crystal	space group	functional	remark	hole effective mass (harmonic mean over directions) [m_0]
KNa₂InCl₆	R3̄	MGGAC	doubtful	5.107